DFT results

the surface reaction CH$_{3}$CH$_{2}$I_ads → CH$_{2}$CH$_{2}$I_ads + H_ads on Ru(0001) with 5.9 × 10¹⁴ cm⁻² of preadsorbed CH$_{3}$ (periodic surface cell of 1.02 square nanometres) was studied in harmonic transition-state theory on optB88-vdW//rev-vdW-DF2 (remark: the same calculation in rev-vdW-DF2 missed its lab check on clean surfaces' barriers; any barrier to entering the layer is left out; the saddle is mainly another motion than the bond's breaking; further bonds break past the saddle), where its log10 of the reactive uptake coefficient at 300 °C, excluding site blocking by the layer equals 0.0.
Within RPBE//PBE0-D3(BJ), the gas-phase reaction Sc(MeCp)3 → ScH(MeCp)2 + cyclo[C(CH2)CHCHCHCH] (remark: not checked against measurements) is found to have a Δ$_{r}$H(298 K) of 142.2 kJ/mol.
the gas-phase dissociative ionization e⁻ + HfMe(OMe) → Hf(OMe)⁺ + CH3 + 2 e⁻ was studied in ωB97M-V//ωB97X-D3(BJ) (remark: not checked against measurements), where its thermochemical threshold E$_{th}$(0 K) equals 9.04 eV.
the second transition state in the aqueous cleavage of the Si-N bond of SiF3-N(SiH3)2 (a cluster model of silicon nitride) by water (helped by H3PO4) (3 further explicit waters, etchant at 1 mol/L, associative path; at this point: 2 H transfers) was studied in ωB97M-V/SMD//B3LYP-D4, where its Wiberg bond index (WBI) for the Si-N bond to the departing group equals 0.73, its IAO net charge q(Si) of the central atom equals 1.97 e and its IAO partial charge of the leaving nitrogen atom equals -1.33 e.
Within r²SCAN+rVV10, Cl adsorbed on clean InP(110), coverage 2.7 nm⁻² (in-plane supercell area: 1.47 nm2) (remark: a rebuilt layer, which a real surface needn't reach; this method missed its lab check on level shifts) is found to have a HOMO level of the slab's upper half relative to vacuum of -6.18 eV and a lowest unoccupied eigenvalue of the upper half of the slab, aligned to the vacuum level of -4.64 eV.
the gas-phase dissociation SiMeBr3 → SiBr3 + CH3 was studied in B2GP-PLYP-D3(BJ)//ωB97X-D3(BJ) (remark: not checked against measurements), where its bond dissociation energy (BDE) at 0 K equals 3.75 eV.
Within ωB97M-V//ωB97X-D3(BJ), gaseous TiOI (name: iodooxotitanium) (remark: not checked against measurements; unsure, as CCSD(T) disagrees) is found to have a vertical ionisation energy (VIE) of 8.65 eV and an adiabatic ionization energy of 8.13 eV.
The reaction Si-O + HCl → Si-Cl + H-O of one molecule with one Si-O bond in amorphous organosilicate dielectric (SiCOH) averaging 0.33 methyl groups per silicon atom (simulated as Si$_{30}$C$_{10}$O$_{55}$H$_{30}$) (for a single site chosen for its low-energy product, bond length 1.63 Å, the Si under attack bound to 3 O and 1 C and the departing O to 2 Si at 151° to that bond) was studied in PBE0-D3(BJ) on r²SCAN+rVV10 geometries (remark: not checked against measurements; the glass is a bond-switching model), where its pre-reaction complex (PRC) formation energy from the free gas molecule and the empty glass host equals -0.06 eV.